Task: estimate the transition-state theory on rev-vdW-DF2//r²SCAN+rVV10 (no better than guessing on published processes) result for the initial uptake of bis(ethylcyclopentadienyl)ruthenium after the inhibitor pyridine (100 Pa; a layer with a one-molecule gap in each cell wherever it stays) on bare Cu(111) vs. methylated a-SiO₂ as a SiOCH model (2.8 nm⁻² Si-CH₃, 1.4 nm⁻² OH) (precursor pressure at the surface 10 Pa) (remark: this method missed its lab check on sticking probabilities; first steps on ideal surfaces, not a film's selectivity; one patch of a glass that a learned potential made; the limits are for a further step that takes 1 s or no time; the slab may have a lower form; this approach missed its lab check on selectivity; uptake on Cu(111) is rough; uptake on SiOCH may be too high).
Answer: lower limit of log10 of the uptake rate on Cu(111) over that on SiOCH (150 °C) 12.1, lower limit of log10 of the uptake rate on Cu(111) over that on SiOCH (250 °C) 11.2, lower limit of log10 of the uptake rate on Cu(111) over that on SiOCH (350 °C) 8.9, upper limit of log10 of the uptake rate on Cu(111) over that on SiOCH (150 °C) 17.2, upper limit of log10 of the uptake rate on Cu(111) over that on SiOCH (250 °C) 13.0 and upper limit of log10 of the uptake rate on Cu(111) over that on SiOCH (350 °C) 10.4